DFT results

Crystal & Symmetry & lab value & Method & Shear modulus [GPa] & Young's modulus [GPa] \\
\hline
PrPt₅ & P6/mmm & - & r2SCAN & 78 & 208 \\
HfAuGa & P-6m2 & - & r2SCAN & 71 & 182 \\
TlAgHg2S4 & Pmn21 & - & r²SCAN+rVV10 & 12 & 34 \\
Zr5CSb3 & Pnma & - & r2SCAN & 40 & 105 \\
wurtzite AlN & P63mc & shear modulus 127 GPa (typical polycrystalline ceramic, density 3.23 g/cm3), Young's modulus 345 GPa (bulk value) & r²SCAN+rVV10 & 132 & 328 \\
NaBeSb & P6₃/mmc & - & r²SCAN+rVV10 & 28 & 68 \\
TiO₂ (titania) & Pmmm & TiO2 (phase not stated): Young's modulus 290 GPa (ceramic); TiO2 (rutile, P42/mnm): shear modulus 113.6 GPa (298 K) & r2SCAN & 89 & 228 \\
Zr₄Mn₃Fe₃Ni₂ & C2/m & - & r2SCAN & 82 & 203 \\
sulvanite Cu3NbTe4 & P-43m & - & r2SCAN & 23 & 57 \\
Sn₃O₄ (tritin tetraoxide) & Pca2₁ & - & r²SCAN+rVV10 & 26 & 62 \\
cubic perovskite SrNbO₃ & - & - & r²SCAN+rVV10 & 92 & 238 \\
BaAl₂Se₄ & Cccm & - & r²SCAN+rVV10 & 19 & 49 \\
Cs₂ScInF₆ & Fm-3m & - & r2SCAN & 13 & 35 \\
langbeinite-type Rb₂Mg₂(SO₄)₃ & - & - & r2SCAN & 41 & 101 \\
Sn₂Mo₃O₈ & R3m & - & r2SCAN & 26 & 64 \\
TlTi₂OTe₂ & P4/mmm & - & r2SCAN & 24 & 62 \\
Er₂Pd₆Be & Fm-3m & - & r2SCAN & 35 & 99 \\
CsLa₈AlTi₃Ta₈O₄₀ & P-1 & - & r2SCAN & 28 & 66 \\
Ta₃Ru₈Al₃Sn₂ & P4/mmm & - & r²SCAN+rVV10 & 136 & 347 \\
ordered Hf₀.₅Ti₀.₅O₂ & P2₁/c & - & r2SCAN & 56 & 145 \\
Mo₁₃Se₂₅ & R3 & - & r2SCAN & 23 & 56 \\
CsTa₂O₅F & P4₁2₁2 & - & r2SCAN & 67 & 160 \\
CaLaPd₂Sb & Imm2 & - & r2SCAN & 26 & 70 \\
Ba₂WRe₂O₁₂ & P-1 & - & r2SCAN & 11 & 28 \\